Compound; Case; Theory; Remark; Thermochemical threshold energy at 0 K [eV]
the gas-phase dissociative electron attachment e⁻ + AcOH → HOCO + CH3⁻; parent molecule: acetic acid; r2SCAN-D4//ωB97X-D3(BJ); not checked against measurements; 3.90
the gas-phase dissociative ionization e⁻ + MgBr(NH2) → MgBr + NH2⁺ + 2 e⁻; -; PBE0-D3(BJ)//ωB97X-D3(BJ); not checked against measurements; 14.41
gas-phase dissociative ionization e⁻ + ZnH(vinyl) → ZnH + C2H3⁺ + 2 e⁻; -; CCSD(T)//ωB97X-D3(BJ); not checked against measurements; 12.22
gas-phase ion-pair formation e⁻ + Hdmae → (CH3)2NCH2CH2⁺ (rearranged) + OH⁻ + e⁻; parent molecule: 2-dimethylaminoethanol; r2SCAN-D4//ωB97X-D3(BJ); not checked against measurements; 6.98
fragmentation of an isolated LaI2(OH) molecule into LaI2⁻ and OH upon electron attachment; -; ωB97M-V//ωB97X-D3(BJ); not checked against measurements; 4.05
dissociative electron attachment to gas-phase SiH2(AsH3) yielding H⁻ and SiH(AsH3); -; PBE0-D3(BJ)//ωB97X-D3(BJ); not checked against measurements; 2.48
I⁺ fragment ion production via e⁻ + RuOI2 → RuOI + I⁺ + 2e⁻ in the gas phase; -; CCSD(T)//ωB97X-D3(BJ); "not checked against measurements; some of this molecule's thresholds have a large triples correction; includes a large, rough spin-orbit shift; a ground state's spin is unsure"; 12.86
ionizing electron–CH2CN collision in the gas phase that yields the CN cation, a neutral CH2 fragment and 2 free electrons; parent molecule: cyanomethyl radical; B2GP-PLYP-D3(BJ)//ωB97X-D3(BJ); not checked against measurements; 20.01
formation of the ScCl2(C2H4)⁺/Cl⁻ ion pair in electron collisions with free ScCl3(C2H4) molecules; -; ωB97M-V//ωB97X-D3(BJ); not checked against measurements; 8.05
O-atom loss on electron ionization of gaseous TeOF4 (products: TeF4⁺ + O + 2 e⁻); -; CCSD(T)//ωB97X-D3(BJ); not checked against measurements; 14.18
gas-phase dissociative ionization e⁻ + SiEtCl → SiCl + C2H5⁺ + 2 e⁻; -; CCSD(T)//ωB97X-D3(BJ); not checked against measurements; 11.05
gas-phase dissociative electron attachment e⁻ + SiH2(OEt) → SiH2 + OEt⁻; -; PBE0-D3(BJ)//ωB97X-D3(BJ); not checked against measurements; 2.24
Cl-loss channel forming ICl2⁻ in DEA to gaseous ICl3; -; B2GP-PLYP-D3(BJ)//ωB97X-D3(BJ); not checked against measurements; -2.93
gas-phase dissociative electron attachment e⁻ + GaMe2(OiPr) → GaMe2 + OiPr⁻; -; ωB97M-V//ωB97X-D3(BJ); not checked against measurements; 2.39
gas-phase ion-pair formation e⁻ + AlCl(NMe3) → AlCl⁻ + NMe3⁺ + e⁻; -; PBE0-D3(BJ)//ωB97X-D3(BJ); not checked against measurements; 7.95
gas-phase dissociative ionization e⁻ + ZnMe(SiMe3) → ZnMe⁺ + SiMe3 + 2 e⁻; -; ωB97M-V//ωB97X-D3(BJ); not checked against measurements; 10.22